PBE+U run on Na2CoGe2O6 (Fdd2, no. 43) finished: volume per atom = 14.5 A^3/atom
DFT (PBE) run on Sc4Os2InAl (Pmmm) finished: volume per atom = 18.9 A^3/atom
DFT (PBE) run on Ti4CN3 (C2/m), -2% biaxial strain in the (010) plane finished: volume per atom = 9.4 A^3/atom
LAK run on ScAlN2 (P4/mmm, no. 123) finished: volume per atom = 10.2 A^3/atom